Compound & Space group & Functional & Remark & Mixing enthalpy with respect to R3 ScInAl$_{2}$O$_{6}$ and R3 ScInGa$_{2}$O$_{6}$ [meV/atom] \\
\hline
Sc$_{2}$In$_{2}$Al$_{3}$GaO$_{12}$ & #146 & revTPSS & doubtful: it includes the strain energy of another functional's geometry & 3.516 \\
ScInAlGaO$_{6}$ & #146 & rSCAN & doubtful: it includes the strain energy of another functional's geometry & 6.570 \\